Calculated properties

RPBE//r²SCAN+rVV10 predicts that an inhibitor layer of isopropanol (bound by iPrOH → C3H7O* + ½ H2) on bare tungsten(110) (1.48 nm² of surface per supercell) (remark: r2SCAN+rVV10 missed its lab check on layers' densities and losses) has a ΔE per molecule added, θ = 0 → 0.7 nm⁻² of -0.70 eV, a ΔE per molecule added, θ = 0.7 → 1.3 nm⁻² of -0.69 eV, a ΔE per molecule added, θ = 1.3 → 2 nm⁻² of -0.63 eV, a ΔE per molecule added, θ = 2 → 2.7 nm⁻² of -0.47 eV, a ΔE per molecule added, θ = 2.7 → 3.4 nm⁻² of -0.13 eV and a ΔE per molecule added, θ = 3.4 → 4 nm⁻² of 0.63 eV. optB88-vdW//r²SCAN+rVV10 predicts that an inhibitor layer of CF3C2H4SH (bound by CF3C2H4SH + OH* → C3H4SF3* + H2O) on a-Al$_2$O$_3$ with a surface OH coverage of 7.2 per nm² (1.11 nm² of surface per supercell) (remark: r2SCAN+rVV10 missed its lab check on layers' densities and losses; one patch of a glass that a learned potential made; the full layer is unfavourable at 200 °C and 100 Pa; the slab has a lower form) has a ΔE per molecule added, θ = 1.8 → 2.7 nm⁻² of 0.16 eV and a ΔE per molecule added, θ = 2.7 → 3.6 nm⁻² of 0.33 eV. optB88-vdW on rev-vdW-DF2 geometries predicts that an ordered monolayer of the phosphonic acid C12H27O3P (R-PO(OH)2 → RPO3H* + H*, R = dodecyl, H* on a surface anion) on clean anatase TiO$_2$(101) surface (remark: not checked against measurements; a small difference, which magnifies errors; at one density or more, protons moved, so the layer isn't quite the equation's product) has a reaction energy per additional molecule as coverage goes from 3.45 to 5.17 nm⁻² (negative if favourable) of -2.9 eV. r²SCAN+rVV10 on rev-vdW-DF2 geometries gives an ordered monolayer of the thiol C6H6S (R-SH → RS* + ½ H2, R = phenyl) on (110) face of bare molybdenum (remark: not checked against measurements; a small difference, which magnifies errors) a reaction energy per additional molecule as coverage goes from 3.58 to 4.09 nm⁻² (negative if favourable) of -2.4 eV and a reaction energy per additional molecule as coverage goes from 4.09 to 4.77 nm⁻² (negative if favourable) of -3.1 eV. optB88-vdW//r²SCAN+rVV10 predicts that an inhibitor layer of isopropanol (bound by iPrOH → C3H7O* + ½ H2) on bare ruthenium(0001) (1.57 nm² of surface per supercell) (remark: r2SCAN+rVV10 missed its lab check on layers' densities and losses) has a ΔE per molecule added, θ = 3.8 → 4.4 nm⁻² of -0.28 eV. rev-vdW-DF2 gives an ordered monolayer of the thiol C6H6S (R-SH → RS* + H*, R = phenyl, H* on a surface anion) on bare m-HfO$_2$(001) surface (remark: not checked against measurements; a small difference, which magnifies errors; at one density or more, includes a rearrangement of the surface) a reaction energy per additional molecule as coverage goes from 2.53 to 3.79 nm⁻² (negative if favourable) of -1.2 eV. r²SCAN+rVV10 gives an inhibitor layer of methanethiol (bound by MeSH → CH3S* + ½ H2) on bare copper(111) (1.48 nm² of surface per supercell) (remark: this method missed its lab check on layers' densities and losses) a ΔE per molecule added, θ = 0 → 0.7 nm⁻² of -1.26 eV, a ΔE per molecule added, θ = 0.7 → 1.3 nm⁻² of -1.29 eV, a ΔE per molecule added, θ = 1.3 → 2 nm⁻² of -1.31 eV, a ΔE per molecule added, θ = 2 → 2.7 nm⁻² of -1.26 eV, a ΔE per molecule added, θ = 2.7 → 3.4 nm⁻² of -1.29 eV and a ΔE per molecule added, θ = 3.4 → 4 nm⁻² of -1.28 eV. BEEF-vdW on rev-vdW-DF2 geometries gives an ordered monolayer of the silanetriol C6H8O3Si (O-H* + R-Si(OH)3 → O-Si(OH)2R* + H2O, R = phenyl) on α-cristobalite SiO2(101) with 4.9 single silanols per nm² (remark: not checked against measurements; the silanes aren't cross-linked; a small difference, which magnifies errors; at one density or more, includes a rearrangement of the surface) a reaction energy per additional molecule as coverage goes from 2.45 to 4.90 nm⁻² (negative if favourable) of 0.0 eV.